{"formula": "4H-SiC", "sg": "P63mc", "case": "Al on Si's site next to interstitial H, 4H polytype, charge -1, spin 1/2, on the quasi-cubic site of Si, about Cs symmetry, nucleus: Si with 4 C at 1.87 to 1.91 Å and 1 H at 1.94 Å, 1.94 Å from the atom with the most spin, mean of 2 alike", "xc": "HSE06", "remark": "this charge is never the stable one; the isotropic part lacks core polarization", "principal ²⁹Si hyperfine value (smallest in size) [MHz]": -29.7, "principal ²⁹Si hyperfine value (middle in size) [MHz]": -31.1, "principal ²⁹Si hyperfine value (largest in size) [MHz]": -31.6}
{"formula": "diamond cubic elemental silicon", "case": "Cr at an interstitial site (Cr_{i}), charge +1, spin 5/2, about Td symmetry, nucleus: Si with 4 Si at 2.35 to 2.42 Å and 1 Cr at 2.75 Å, 2.75 Å from the atom with the most spin, mean of 6 alike", "xc": "HSE06", "remark": "the isotropic part lacks core polarization", "principal ²⁹Si hyperfine value (smallest in size) [MHz]": -1.62, "principal ²⁹Si hyperfine value (middle in size) [MHz]": 2.48, "principal ²⁹Si hyperfine value (largest in size) [MHz]": 2.91}